At the r2SCAN+rVV10 level, the BiO9V3 (10-1) surface in C2/c shows a γ_surf of 0.5 J/m².
According to DFT (r2SCAN), YSnRuO6 in Pna21 has a maximum local magnetic moment of 1.49 Bohr magnetons, a μ0M of 0.00 T and a ferromagnetic stabilization energy relative to the lowest competing magnetic order of -37 meV per magnetic atom.
According to r2SCANh, of the electrons alone, at long wavelengths, Cs2GaLuO4 in P1 has an index of refraction (n) of 1.720 and a n_max − n_min of 0.005.
According to hybrid DFT (HSE06), AgPt2Sn3Th2Tm in P3m1 (remark: 4f levels left out) has a theoretical band gap Eg of 0.6 eV.
At the r2SCAN+rVV10 level, the (001) surface of SOF2 in P21 shows a γ_surf of 0.1 J/m².
According to DFT (r2SCAN), Be2NiSiSe4 in I-4 has an enthalpy of formation of -0.5 eV per atom.
According to DFT (r2SCAN), Mo3Si in I-42m has a theoretical density of 8.81 g/cm^3, an energy of cohesion of 5.61 eV per atom and a Fermi-level density of states of 0.387 per eV per atom. As measured, Mo3Si (cubic, Pm-3n) has a density of 8.97 g/cm³ (theoretical density).
According to hybrid DFT (HSE06), ScSe3Si in P-31m has a theoretical smallest direct band-gap energy Eg,dir of 1.93 eV.